DFT results

| Compound | Case | Theory | Remark | Adsorption energy before reaction (negative if bound) [eV] | Reaction energy (from the separated reactants to the separated products) [eV] | Reaction energy (from the separated reactants to the adsorbed products, before desorption) [eV] | Desorption energy of the gaseous product [eV] |
|---|---|---|---|---|---|---|---|
| (101)-oriented alpha-cristobalite SiO<sub>2</sub> with a silanol number of 4.9 OH/nm2 (all single silanols) | reaction O-GaMe2* + N2O → O-GaMe(OMe)* + N2 (oxidant's insertion; following O-H* + GaMe3 → O-GaMe2* + CH4; the grafted Ga is bonded to one O and one OH of the surface), slab area 1.63 nm² per cell | HSE06-D3(BJ)//r²SCAN+rVV10 with a ωB97M-V cluster correction | not checked against measurements | -0.26 | -3.39 | -3.52 | 0.13 |